La₂NbVO₈ (I4̄) was studied in SevenNet-0 (machine-learned potential), where its elastic modulus C44 equals 32.70 GPa, its Voigt-Reuss-Hill Poisson ratio ν_VRH equals 0.363, its speed of sound (longitudinal, polycrystalline) equals 5.418 km s⁻¹, its transverse elastic wave velocity in the polycrystal equals 2.511 km s⁻¹ and its Debye temperature (elastic) equals 347.8 K.
Within PBE+D3(BJ), ZrTiS2Se2 (P3m1) is found to have an elastic modulus C44 of 16.66 GPa and a Voigt-Reuss-Hill Poisson ratio ν_VRH of 0.211.
Li2Cu2WS4 (I-42m) was studied in PET-OMat-S (machine-learned potential), where its elastic modulus C44 equals 24.68 GPa.
CdPtH₆ (R3̄) was studied in SevenNet-l3i5 (machine-learned potential), where its elastic modulus C44 equals 2.68 GPa, its Voigt-Reuss-Hill Poisson ratio ν_VRH equals 0.412, its speed of sound (longitudinal, polycrystalline) equals 1.943 km s⁻¹, its transverse elastic wave velocity in the polycrystal equals 0.753 km s⁻¹ and its Debye temperature (elastic) equals 116.5 K.
Within PET-OMAD-S (machine-learned potential), ScInN₂ (R3̄m) is found to have an elastic modulus C44 of 82.28 GPa.
Within r²SCAN, InGaSe3 (P63/mmc) is found to have an elastic modulus C44 of 31.43 GPa, a Voigt-Reuss-Hill Poisson ratio ν_VRH of 0.351, a speed of sound (longitudinal, polycrystalline) of 4.062 km s⁻¹, a transverse elastic wave velocity in the polycrystal of 1.944 km s⁻¹ and a Debye temperature (elastic) of 222.9 K.
Al₃SbPAs (P3m1) was studied in PET-OMAD-S+D3(BJ) (machine-learned potential), where its elastic modulus C44 equals 29.90 GPa, its Voigt-Reuss-Hill Poisson ratio ν_VRH equals 0.298, its Vickers hardness HV from an empirical formula equals 4.866 GPa, its speed of sound (longitudinal, polycrystalline) equals 5.523 km s⁻¹, its transverse elastic wave velocity in the polycrystal equals 2.960 km s⁻¹ and its Debye temperature (elastic) equals 345.0 K.
Within PET-OMAD-S (machine-learned potential), BeZn₄S₅ (I4̄m2) is found to have an elastic modulus C44 of 51.68 GPa, a Voigt-Reuss-Hill Poisson ratio ν_VRH of 0.292, a speed of sound (longitudinal, polycrystalline) of 5.742 km s⁻¹, a transverse elastic wave velocity in the polycrystal of 3.112 km s⁻¹ and a Debye temperature (elastic) of 393.5 K.